Computed values

B3LYP-D4/C-PCM with no outer waters gives the C2H6NO2⁺ cation in water (singlet, protonated at amine N and carboxyl O; ligand, in any protonation state: glycinate) a bond distance d(O–H) for the H with the most positive atomic charge of 0.977 Å and a zero-point energy correction of 246.4 kJ mol⁻¹.